Computed values

Calculations on Mg4SnSb (P4/mmm) with vdW-DF2 yield a V/N of 28.8 Å3/atom. With DFT (PBEsol), we obtain for Rb4H4TeS3 (P1, no. 1) (lattice parameters set to K4H4TeS3 values) (remark: doubtful) a direction-averaged optical dielectric constant of 4.257 and a static refractive index n(0) averaged over directions of 2.063. With r2SCAN+D3(BJ), we obtain for Pt3HfS8 (P-3m1, no. 164) (+1.5% (0001) biaxial strain) a unit-cell parameter a of 3.620 angstrom, a lattice parameter c of 20.78 angstrom, a D_calc of 7.184 g/cm^3, a mean NN distance of 2.436 angstrom, a shortest center-to-vertex distance in the Pt coordination polyhedron of 2.400 angstrom and a longest Pt–X distance (X = first-shell neighbor) of 2.406 angstrom. With HSE12+SOC, we obtain for Ti3NbC4 (R-3m) an average DOS within approximately ±0.2 eV of the Fermi level of 0.176 states/eV per atom. With DFT (PBEsol), we obtain for CoTi3 (Immm, no. 71) (remark: without LO-TO splitting) a highest Γ-point phonon frequency of 315 cm-1. With HSE06 hybrid DFT, we obtain for Al2CuNiPt (Cm, no. 8) an average DOS within approximately ±0.4 eV of the Fermi level of 0.347 states/eV per atom. With r2SCANh, we obtain for Cd3Hg2SSe4 (Imm2, no. 44) a calculated band gap of 0.77 eV. Calculations on K2LiAs (R3m) (on the lattice of K2LiSb) with revPBE0 yield a calculated direct gap E_g,dir of 1.543 eV. Calculations on PdMg2 (I4/mmm, no. 139) (lattice parameters set to Ti2Pd values) with r2SCAN meta-GGA yield a basal-plane ρλ of 8.822 10⁻¹⁶ Ω m² and a bulk resistivity × MFP, c direction of 12.71 10⁻¹⁶ Ω m². Calculations on PdScSi (P-6m2, no. 187) with DFT-LDA yield an enthalpy of formation of -1.02 eV per atom. Calculations on PdRb2F2Br2 (Pmm2, no. 25) with SevenNet-0 (machine-learned potential) yield an enthalpy of formation of -1.67 eV per atom. Calculations on CuMo4 (I4/m, no. 87) with DFT (PBEsol) yield a single-crystal elastic constant C44 of 100.5 GPa, a Drude plasma energy ħω_p averaged over directions of 4.821 eV, an unscreened plasma energy in the basal plane of 4.478 eV, a Drude plasma energy ħω_p along the c axis of 5.441 eV, a direction-averaged ρλ of 8.925 10⁻¹⁶ Ω m² and a basal-plane ρλ of 10.14 10⁻¹⁶ Ω m². With r2SCAN meta-GGA, we obtain for ordered AlP0.5Sb0.5 (C2/m, no. 12) (lattice parameters set to Ga2PSb values) a calculated band gap of 0.00 eV. With rVV10, we obtain for MoSTe (Cm, no. 8) (-3% [010] uniaxial strain) (remark: without LO-TO splitting) a highest Γ-point phonon frequency of 391 cm-1. Calculations on rhombohedral alite (tricalcium silicate) (-2.4% (10-10) biaxial strain) with HSE06 hybrid DFT yield a calculated band gap of 4.78 eV. Calculations on AuF2 (gold difluoride) (Cmce, no. 64) (+2% [001] uniaxial strain) with vdW-DF2 yield an average DOS within approximately ±0.2 eV of the Fermi level of 0.620 states/eV per atom, a strain-induced change in total energy of 0.396 meV per atom and a longitudinal stress in uniaxial tension (+) or compression (−) of 0.361 GPa. With DFT (PBEsol), we obtain for Ni3Nb2 (Immm, no. 71) (lattice parameters set to Nb2Pt3 values) (remark: without LO-TO splitting) a highest Γ-point phonon frequency of 160 cm-1. With SevenNet-l3i5 (machine-learned potential), we obtain for V3Cu (Cmmm) a compression modulus of 152 GPa. Calculations on LiTa2 (P21/m, no. 11) (P = 15 GPa) with DFT-LDA yield a V/N of 14.6 Å3/atom. Calculations on Sn3HfS3Se5 (P3m1, no. 156) (+1% [11-20] uniaxial strain) with SevenNet-0+D3(BJ) (machine-learned potential) yield a V/N of 23.9 Å3/atom. With DFT-LDA, we obtain for ordered Cd0.75Hg0.25Se (I-42m, no. 121) a lowest zone-center optical phonon frequency (negative if imaginary) of 32.06 cm-1. Calculations on Hf2TiCN2 (I4/mmm) (on the lattice of Hf2ZrCN2) with r2SCAN meta-GGA yield a bulk resistivity × MFP, c direction of 24.41 10⁻¹⁶ Ω m². With SevenNet-0 (machine-learned potential), we obtain for In4S2Te3Se (P1, no. 1) a lowest zone-center optical phonon frequency (negative if imaginary) of 33.54 cm-1. With r2SCAN+D3(BJ)-ATM, we obtain for ordered Sn0.75Ge0.25O2 (P-4m2, no. 115) (+1% (110) biaxial strain) a V/N of 12.9 Å3/atom.